r2SCAN predicts that Ti3P-type Nb3Si (temp. 300 K) has a frequency at 50% cumulative lattice thermal conductivity of 68 cm-1 and a frequency at 90% cumulative lattice thermal conductivity of 133 cm-1. r2SCAN predicts that In3Ir [No. 62] (temp. 600 K) has a frequency at 50% cumulative lattice thermal conductivity of 36 cm-1 and a frequency at 90% cumulative lattice thermal conductivity of 96 cm-1. r2SCAN gives Ta2MnSe4 [No. 12] (temp. 600 K) a frequency at 50% cumulative lattice thermal conductivity of 50 cm-1 and a frequency at 90% cumulative lattice thermal conductivity of 134 cm-1. r2SCAN gives α-NbO2 (temp. 600 K) a frequency at 50% cumulative lattice thermal conductivity of 82 cm-1 and a frequency at 90% cumulative lattice thermal conductivity of 206 cm-1. r2SCAN predicts that NiPt3Si4 [P21/m] (at 600 K) has a frequency at 50% cumulative lattice thermal conductivity of 53 cm-1 and a frequency at 90% cumulative lattice thermal conductivity of 141 cm-1. r2SCAN+rVV10 gives Bi4Mg5Ba [No. 164] (temp. 300 K) a frequency at 50% cumulative lattice thermal conductivity of 38 cm-1 and a frequency at 90% cumulative lattice thermal conductivity of 82 cm-1. r2SCAN+rVV10 predicts that AlInMgTe4 [No. 82] (temp. 300 K) has a frequency at 50% cumulative lattice thermal conductivity of 29 cm-1 and a frequency at 90% cumulative lattice thermal conductivity of 67 cm-1. r2SCAN+U predicts that SrNi2TeO6 [R3] (at 300 K) has a frequency at 50% cumulative lattice thermal conductivity of 49 cm-1 and a frequency at 90% cumulative lattice thermal conductivity of 126 cm-1. r2SCAN gives Ni4TiZr2Sb4 [No. 121] (temp. 600 K) a frequency at 50% cumulative lattice thermal conductivity of 55 cm-1 and a frequency at 90% cumulative lattice thermal conductivity of 145 cm-1. r2SCAN+rVV10 gives FeCoRb2S4 [No. 70] (temp. 300 K) (remark: These force constants put the top of the spectrum at 394 cm⁻¹, where frozen waves give 440, so the fit is doubtful) a frequency at 50% cumulative lattice thermal conductivity of 46 cm-1 and a frequency at 90% cumulative lattice thermal conductivity of 185 cm-1. r2SCAN+rVV10 predicts that Au2BaGeS4 [No. 23] (temp. 300 K) has a frequency at 50% cumulative lattice thermal conductivity of 27 cm-1 and a frequency at 90% cumulative lattice thermal conductivity of 69 cm-1. r2SCAN+rVV10 gives CuBa2AsO [No. 11] (temp. 300 K) a frequency at 50% cumulative lattice thermal conductivity of 39 cm-1 and a frequency at 90% cumulative lattice thermal conductivity of 91 cm-1. r2SCAN+rVV10 predicts that LaSrAsSe [No. 160] (temp. 300 K) has a frequency at 50% cumulative lattice thermal conductivity of 71 cm-1 and a frequency at 90% cumulative lattice thermal conductivity of 112 cm-1. r2SCAN predicts that SnBi2CaO8 [No. 65] (temp. 600 K) has a frequency at 50% cumulative lattice thermal conductivity of 62 cm-1 and a frequency at 90% cumulative lattice thermal conductivity of 167 cm-1. r2SCAN+rVV10 predicts that CdI2-type SiS2 [No. 164] (temp. 300 K) has a frequency at 50% cumulative lattice thermal conductivity of 128 cm-1 and a frequency at 90% cumulative lattice thermal conductivity of 272 cm-1. r2SCAN+rVV10 gives TaS3 [C2/m] (at 300 K) a frequency at 50% cumulative lattice thermal conductivity of 52 cm-1 and a frequency at 90% cumulative lattice thermal conductivity of 126 cm-1. r2SCAN predicts that Cr8Mn3ZnS16 [No. 160] (temp. 600 K) has a frequency at 50% cumulative lattice thermal conductivity of 66 cm-1 and a frequency at 90% cumulative lattice thermal conductivity of 142 cm-1. r2SCAN+rVV10 predicts that MnSrBaS3 [No. 62] (temp. 300 K) has a frequency at 50% cumulative lattice thermal conductivity of 43 cm-1 and a frequency at 90% cumulative lattice thermal conductivity of 112 cm-1. r2SCAN+rVV10 predicts that Cs4Pa3US12 [Im-3m] (at 600 K) has a frequency at 50% cumulative lattice thermal conductivity of 56 cm-1 and a frequency at 90% cumulative lattice thermal conductivity of 123 cm-1. r2SCAN gives Ca5SeS4 [No. 12] (temp. 600 K) a frequency at 50% cumulative lattice thermal conductivity of 78 cm-1 and a frequency at 90% cumulative lattice thermal conductivity of 183 cm-1. r2SCAN+rVV10 predicts that BiY3S6 [No. 148] (temp. 600 K) has a frequency at 50% cumulative lattice thermal conductivity of 32 cm-1 and a frequency at 90% cumulative lattice thermal conductivity of 111 cm-1. r2SCAN gives BaHf4(PO4)6 [R-3] (at 300 K) a frequency at 50% cumulative lattice thermal conductivity of 55 cm-1 and a frequency at 90% cumulative lattice thermal conductivity of 212 cm-1. r2SCAN+U+rVV10 gives Ni3MgF8 [No. 166] (temp. 300 K) a frequency at 50% cumulative lattice thermal conductivity of 90 cm-1 and a frequency at 90% cumulative lattice thermal conductivity of 200 cm-1. r2SCAN gives Be2MgN2 [No. 164] (temp. 300 K) a frequency at 50% cumulative lattice thermal conductivity of 219 cm-1 and a frequency at 90% cumulative lattice thermal conductivity of 495 cm-1. r2SCAN+rVV10 predicts that ZrBa4Se6 [No. 167] (temp. 300 K) has a frequency at 50% cumulative lattice thermal conductivity of 36 cm-1 and a frequency at 90% cumulative lattice thermal conductivity of 111 cm-1. r2SCAN+rVV10 gives GeSeS [No. 14] (temp. 600 K) a frequency at 50% cumulative lattice thermal conductivity of 34 cm-1 and a frequency at 90% cumulative lattice thermal conductivity of 111 cm-1. r2SCAN predicts that orthorhombic TiSm2O5 (temp. 300 K) has a frequency at 50% cumulative lattice thermal conductivity of 49 cm-1 and a frequency at 90% cumulative lattice thermal conductivity of 143 cm-1. r2SCAN predicts that RuSr4O6 [No. 167] (temp. 600 K) has a frequency at 50% cumulative lattice thermal conductivity of 66 cm-1 and a frequency at 90% cumulative lattice thermal conductivity of 230 cm-1. r2SCAN gives MAX-phase GaV2C (temp. 600 K) a frequency at 50% cumulative lattice thermal conductivity of 144 cm-1 and a frequency at 90% cumulative lattice thermal conductivity of 268 cm-1. r2SCAN+rVV10 gives Sn2Sr5P6 [No. 55] (temp. 600 K) a frequency at 50% cumulative lattice thermal conductivity of 48 cm-1 and a frequency at 90% cumulative lattice thermal conductivity of 113 cm-1. r2SCAN+rVV10 gives CsYbCoS3 [Cmcm] (at 300 K) a frequency at 50% cumulative lattice thermal conductivity of 49 cm-1 and a frequency at 90% cumulative lattice thermal conductivity of 103 cm-1. r2SCAN predicts that Cr4GeS8 [F-43m] (at 600 K) has a frequency at 50% cumulative lattice thermal conductivity of 59 cm-1 and a frequency at 90% cumulative lattice thermal conductivity of 118 cm-1.